Calculated properties

When IrFe4Ti5 (P4/mmm) is calculated with r²SCAN (remark: doubtful), the V/N is 13.6 Å^3/atom. When TaCrMg2N4 (P2/m) is calculated with HSE06, the V/N is 9.9 Å^3/atom. We ran r2SCAN+SOC on AlIr6Zn5 (Immm) and found that its V/N is 13.5 Å^3/atom. When NiBa3O4 (R-3c) (-0.5% biaxial strain in the (0001) plane) is calculated with PBEsol, the V/N is 17.7 Å^3/atom. When CdHgZn6Te8 (Cm) (+1.5% uniaxial strain along [010]) is calculated with PET-OMAD-S (machine-learned potential), the V/N is 29.7 Å^3/atom. When PtV3N (Pm-3m) is calculated with LDA, the V/N is 11.6 Å^3/atom. When Co3PdGeSi3 (R3) (at 5 GPa) is calculated with PBEsol, the V/N is 11.5 Å^3/atom. When In2Pd2AgNi (P3m1) (-2% biaxial strain in the (11-20) plane) is calculated with PBEsol, the V/N is 15.5 Å^3/atom. We ran r2SCAN+rVV10 on ordered BaCd0.5Zn0.5OS (P3m1) and found that its V/N is 22.4 Å^3/atom. We ran LDA on MnRbP (P4/nmm) and found that its V/N is 25.2 Å^3/atom. We ran r2SCAN+D3(BJ) on NbPt2SSe5 (P3m1) and found that its V/N is 21.4 Å^3/atom. We ran PBEsol on ordered ZrRhSb0.25As0.75 (P-43m) (-2.25% uniaxial strain along [001]) and found that its V/N is 18.7 Å^3/atom. We ran PBEsol on Ga3Rh2Mg2 (C2/m) and found that its V/N is 16.5 Å^3/atom. We ran PBEsol on ordered Hg0.75Zn0.25S0.5Se0.5 (Cmm2) (-1% uniaxial strain along [100]) and found that its V/N is 25.4 Å^3/atom. We ran r²SCAN on InAlTe2 (I4/mcm) (started as C2/c) and found that its V/N is 31.3 Å^3/atom. We ran N12 on SnPb4S3Se2 (I4/mmm) (-2% uniaxial strain along [110]) and found that its V/N is 26.5 Å^3/atom. When SnAuCo2 (P4/mmm) is calculated with r²SCAN (remark: doubtful: it relaxed to a cell whose proportions differ from the given one's by over 8%), the V/N is 15.1 Å^3/atom. We ran MACE-MPA-0 (machine-learned potential) on W5Ti2 (C2/m) and found that its V/N is 16.1 Å^3/atom. We ran r2SCAN+rVV10 on Zr4Te3SeH4I4 (R3m) and found that its V/N is 22.6 Å^3/atom. We ran MACE-MPA-0 (machine-learned potential) on In5AgCu (I4mm) and found that its V/N is 22.9 Å^3/atom. When CuGeSe2 (R-3m) is calculated with PET-OMAD-S (machine-learned potential), the V/N is 18.4 Å^3/atom. We ran PBEsol on Fe3Sn2 (R-3m) (at 3 GPa) and found that its V/N is 15.1 Å^3/atom. When BeAg2SiS4 (C2) (C2 order) is calculated with PET-OMAD-S (machine-learned potential), the V/N is 18.8 Å^3/atom. We ran r²SCAN on GeSiC (I-4m2) (-1.5% biaxial strain in the (001) plane) and found that its V/N is 13.8 Å^3/atom.